{"formula": "Si substituting for Co at the coincidence interface of B20 CoSi(001) with TiN(001)", "case": "one antisite atom per 0.77 nm², matched at 4:9 surface cells, rotated by 0°, TiN strained by -2.4% and -2.4%", "xc": "RPBE", "remark": "the same calculation in r2SCAN missed its lab check; an idealized interface, with no sites tried inside the TiN; the interface was relaxed in a higher electronic state; the host has moments that may be an artifact", "antisite-induced change in W_sep per atom, Rice–Wang thermodynamic model, antisite on the TiN fracture surface (negative if embrittling) [eV]": 0.79}
{"formula": "diamond cubic elemental silicon", "sg": "Fd-3m, #227", "case": "substitutional Ge neighboring substitutional In, charge -1, atom: In with 3 Si at 2.51 Å and 1 Ge at 2.55 Å, part of the defect", "xc": "r²SCAN ΔSCF", "remark": "such values missed their lab check, which had only other elements; one k-point can split like atoms by about 0.3 eV", "In 3d core-level shift with respect to In_Si in the -1 charge state [eV]": 0.02, "initial-state In 3d binding-energy shift with respect to the In_Si defect with charge -1 [eV]": 0.01, "final-state component of the In 3d CLS (vs. In_Si with q = -1) [eV]": 0.01}
{"formula": "reaction of adsorbed cyclo[CH(O)CHCHCHCHCH] with adsorbed O to adsorbed cyclo[CCHCHCH(O)CHCH] and OH on Mo(110)", "xc": "RPBE//rev-vdW-DF2", "remark": "not checked against measurements", "energy change of the surface reaction, each species adsorbed on its own [eV]": 1.24}
{"formula": "Σ5 (210)[001] symmetric tilt grain boundary in fluorite NiSi2", "xc": "r2SCAN meta-GGA", "remark": "not checked against measurements; a lower structure may exist; the cut leaves faces that lie above the crystal's plain ones", "separation energy [J m⁻²]": 2.13}
{"formula": "amorphous SiO2 with 4.1 OH/nm²", "case": "reaction O-H* + HfCp2Me2 → O-Hf(C5H5)2Me* + CH4 (HfCp2Me2 = bis(cyclopentadienyl)dimethylhafnium) at a full inhibitor layer of bis(dimethylamino)dimethylsilane (bound by SiMe2(NMe2)2 + H* → SiC4H12N* + C2H7N; 2.1 per nm²), less one molecule per cell,, 1.45 nm² cell", "xc": "rev-vdW-DF2//r²SCAN+rVV10", "remark": "not checked against measurements; one patch of a glass that a learned potential made; the reference layer relaxed to a lower form; the slab has a lower form", "apparent barrier (transition state vs. separated reactants) [eV]": 0.10, "reaction barrier from the adsorbed state [eV]": 0.83, "ΔETS = ETS(with inhibitor) − ETS(without inhibitor), best site on each surface [eV]": 0.83, "energy change of reaction from isolated reactants to adsorbed products [eV]": -2.02, "overall reaction energy, separated reactants to separated products [eV]": -1.93}
{"formula": "gas-phase reaction Al(iPr-amd)Cl2 → Al(CH3CH(CH3)NC(CH3)NCHCH3)Cl2 + CH3", "case": "iPr-amd: N,N'-diisopropylacetamidinate", "xc": "a collision-limit estimate on ωB97M-V//PBE0-D3(BJ) with Lindemann falloff", "remark": "not checked against measurements", "upper-limit log10 k (k in s⁻¹) at 300 °C with 100 Pa of N2 as bath gas": -10.5}
{"formula": "amorphous Ga2O3", "case": "O atom (bonded to 3 Ga; 3.08 Å from the defect) (the 3rd highest in shift of 3 such) at an O vacancy (charge 0; the missing O was bonded to 3 Ga; nearest metals Ga at 1.3 Å, Ga at 1.8 Å, Ga at 1.9 Å, Ga at 3.2 Å and Ga at 3.4 Å)", "xc": "r2SCAN meta-GGA", "remark": "not checked against measurements; a learned potential made the glass; includes a lasting rearrangement of the glass; with the core hole its sign may differ", "initial-state O 1s core-level binding energy shift relative to the O average in the defect-free film [eV]": -0.28, "defect-induced initial-state shift in the O 1s binding energy of the same atom [eV]": 0.01}
{"formula": "cluster of 2 Sb atoms on freestanding single-layer MoS2 with one S vacancy per 16 top-layer S sites", "case": "lowest form found, unreacted with the surface", "xc": "DFT (PBEsol)", "remark": "the same calculation in r2SCAN+rVV10 missed its lab check; each separated part has a vacancy of its own; the flat form isn't level", "Eb/n relative to isolated adatoms (positive = attractive) [eV]": -0.94, "dissociation energy for loss of one atom as an isolated adatom [eV]": -1.88}
{"formula": "LaPt4In", "sg": "F-43m, #216", "case": "r2SCAN structure", "xc": "r²SCAN + spin-orbit coupling", "Fermi velocity averaged over the Fermi surface [×10⁵ m/s]": 4.22}
{"formula": "SiH4* on Si-terminated C54-TiSi2(111) precovered with 8.8 Si*/nm²", "case": "1.36 nm² cell", "xc": "optB88-vdW//rev-vdW-DF2", "remark": "the same calculation in rev-vdW-DF2 missed its lab check on clean surfaces; a pose with a barely broken bond is lower; an adsorbed state may be short-lived", "ΔΔE_ads vs. clean surface (positive = weaker binding) [eV]": -0.03}
{"formula": "gas-phase dissociation CoOI2⁺ (rearranged) → CoOI⁺ (rearranged) + I", "xc": "ωB97M-V//ωB97X-D3(BJ)", "remark": "not checked against measurements; includes a large, rough spin-orbit shift", "0 K dissociation energy [eV]": 1.62}
{"formula": "LaF3(0001)", "case": "reaction La(HCOO)2* + F* → La vacancy + LaF(HCOO)2(g) at a top La atom (originally bonded to 9 F), 1.33 nm² cell", "xc": "HSE06-D3(BJ)//r²SCAN+rVV10", "remark": "not checked against measurements", "energy change on desorption of the etch product [eV]": 5.87}
{"formula": "hydrogenated amorphous silicon carbonitride (SiCN:H) with 39% H (modelled as Si36N22C28H54)", "case": "one HF molecule, at one cell's bottleneck, in a ring of 13 Si, 10 C and 3 N atoms, centred 2 Å from the nearest atom of the undisturbed glass, closest contact H to H 1.58 Å", "xc": "rev-vdW-DF2 on r²SCAN+rVV10 geometries", "remark": "not checked against measurements; the glass is a bond-switching model; for the intact gas, which may also react with the glass", "Ea for permeation (highest transition state on the easiest route through the glass vs. the free gas) [eV]": 0.12, "Ea for diffusion (highest transition state on the easiest route through the glass vs. the most stable site) [eV]": 0.86}
{"formula": "Si–Cs pair (neutral atoms, isolated)", "case": "lowest electronic state found, relative to the separate atoms", "xc": "scalar-relativistic CCSD(T)", "remark": "not checked against measurements", "E_int at R = 2.2 Å [eV]": 1.685, "E_int at R = 2.4 Å [eV]": 0.532, "E_int at R = 2.6 Å [eV]": -0.498, "E_int at R = 2.8 Å [eV]": -1.152}
{"formula": "bare Cu(111)", "case": "ordered monolayer of the phosphonic acid C8H19O3P (R-PO(OH)2 → RPO3H* + ½ H2, R = octyl), 5.21 molecules per nm², 2 per cell", "xc": "rev-vdW-DF2", "remark": "this kind of calculation missed its lab check; such tilts were far too large", "mean θ_tilt (tail axis to surface normal) [degrees]": 23.5}
{"formula": "SiH3N(CH3)2* → SiH2N(CH3)2* + H* step on the Ni-terminated δ-Ni2Si(100) slab (axes b < a < c)", "xc": "RPBE//rev-vdW-DF2", "remark": "it probably has a faster way to split", "transition-state energy relative to the adsorbed reactant [eV]": 0.07, "ETS relative to the gas-phase reactant [eV]": -1.07}
{"formula": "clean GaN(10-10) surface", "case": "Si atom (in ClH2Si; bonded to 2 H and Cl, and to N of the surface) of reacted SiH2Cl2 (split into ClH2Si (on Ga and N) and Cl (on Ga)), coverage 1.01 per nm²", "xc": "HSE06 ΔSCF on r²SCAN+rVV10 geometries", "remark": "its lab check passed, but had no case like this; other products may be lower", "binding energy Eb of the silicon 2p3/2 level with respect to the vacuum level of the surface without adsorbates (calibrated to one measured line) [eV]": 106.83}
{"formula": "the gas-phase dissociation CH2I2⁻ (in loosely held pieces) → CH2I + I⁻", "xc": "ωB97M-V//ωB97X-D3(BJ)", "remark": "not checked against measurements", "0 K dissociation energy [eV]": 0.29}
{"formula": "gaseous GeCl4(NHMe2)", "case": "name: tetrachloro(dimethylamine)germanium", "xc": "ωB97X-D3(BJ)", "zero-point energy correction [eV]": 2.801}
{"formula": "aluminum-doped germanium (Fd-3m) with a substitutional dopant concentration of 6.8×10²⁰ cm⁻³ (1.56 at.%)", "case": "periodic array of neutral dopants, at the undoped r2SCAN lattice, no spin-orbit coupling, conduction band edge taken at L", "xc": "r2SCAN meta-GGA", "remark": "the same calculation in HSE06 missed its lab check; the band edge that is followed isn't the host's outermost in this method", "calculated shift in band-gap energy when the undoped host is given as many holes, balanced by a uniform negative background charge [eV]": 0.008}
{"formula": "WSi2 (tungsten silicide)", "sg": "I4/mmm, #139", "case": "unsupported nanowire of diameter 1.26 nm with its axis along [110], made, 42 atoms per repeat, as W14Si28, 300 K, current along the wire", "xc": "RPBE on rescaled r²SCAN geometries", "remark": "not checked against measurements; functionals differ widely on its moments; its moments gain little, and may vanish with more k-points; the k-mesh may miscount a channel", "ballistic conductance G with a rigid -0.2 eV shift of the Fermi level [G₀]": 2.96, "ballistic conductance G with a rigid -0.1 eV shift of the Fermi level [G₀]": 1.74, "ballistic conductance G with a rigid +0.1 eV shift of the Fermi level [G₀]": 3.40, "ballistic conductance G with a rigid +0.2 eV shift of the Fermi level [G₀]": 4.15}
{"formula": "w-GaN:B with B at 4.17% of cation sites", "case": "(0001) film at +3% biaxial strain, one quasi-random Ga46B2N48 cell", "xc": "r2SCAN meta-GGA", "remark": "not checked against measurements", "a lattice parameter [Å]": 3.252, "unit-cell parameter c [Å]": 5.072}
{"formula": "amorphous TiO2 with 4.1 OH per nm²", "case": "TiCl4 adsorbed on a full inhibitor layer of butanethiol (bound by BuSH + OH* → C4H9S* + H2O; 2.7 per nm²), less one molecule per cell,, 1.46 nm² cell", "xc": "transition-state theory on HSE06-D3(BJ)//r²SCAN+rVV10", "remark": "not checked against measurements; one patch of a glass that a learned potential made; with estimated vibrations", "Arrhenius activation energy for molecular desorption (250 °C) [eV]": 1.78, "log10 of the molecular desorption rate constant in s⁻¹ at 150 °C": -4.0, "log10 of the molecular desorption rate constant in s⁻¹ at 250 °C": 0.0, "log10 of the molecular desorption rate constant in s⁻¹ at 350 °C": 2.8}
{"formula": "reactant adduct in the vapor-phase protolysis step Al(CH3)3 + CH3OH → Al(CH3O)(CH3)2 + CH4", "case": "singlet", "xc": "ωB97X-D3(BJ)", "entropy minus the summed entropies of the isolated reactants, all at 1 bar and 298 K [J/(mol K)]": -150.3, "net charge of the first reactant fragment from Hirshfeld population analysis [e]": -0.30}